DFT results

r2SCAN+U gives Fe2GaO2(BO3) [Pbam, #55] an effective density of states for holes at T = 300 K of 4.3e+20 per cm³, a spacing between the uppermost valence band and the next one of like spin of 0.00 eV and an energy distance to the opposite-spin VBM of 0.28 eV.

r²SCAN predicts that KGdP4O12 [P21, #4] has an effective density of states for holes at T = 300 K of 5.1e+20 per cm³, a spacing between the uppermost valence band and the next one of like spin of 0.00 eV and an energy distance to the opposite-spin VBM of 0.01 eV.

r²SCAN predicts that FrCr3S5 [C2/m, #12] has an effective density of states for holes at T = 300 K of 1.2e+20 per cm³, a spacing between the uppermost valence band and the next one of like spin of 0.04 eV and an energy distance to the opposite-spin VBM of 0.25 eV.

r2SCAN+U gives NiCrF6 [R-3, #148] an effective density of states for holes at T = 300 K of 2.4e+21 per cm³, a spacing between the uppermost valence band and the next one of like spin of 0.00 eV and an energy distance to the opposite-spin VBM of 0.67 eV.

r2SCAN+rVV10 gives Rb2KAmCl6 [R-3m, #166] an effective density of states for holes at T = 300 K of 9.3e+20 per cm³, a spacing between the uppermost valence band and the next one of like spin of 0.00 eV and an energy distance to the opposite-spin VBM of 1.75 eV.

r2SCAN+rVV10 gives K3AcPu2S6 [C2/m, #12] an effective density of states for holes at T = 300 K of 1.9e+20 per cm³, a spacing between the uppermost valence band and the next one of like spin of 0.00 eV and an energy distance to the opposite-spin VBM of 1.71 eV.

r²SCAN predicts that Rb2PuAs2O6 [C2/m] has an effective density of states for holes at T = 300 K of 3.7e+20 per cm³, a spacing between the uppermost valence band and the next one of like spin of 0.00 eV and an energy distance to the opposite-spin VBM of 0.55 eV.

r2SCAN+U gives TiVO3 [P1] an effective density of states for holes at T = 300 K of 1.1e+21 per cm³, a spacing between the uppermost valence band and the next one of like spin of 0.03 eV and an energy distance to the opposite-spin VBM of 0.15 eV.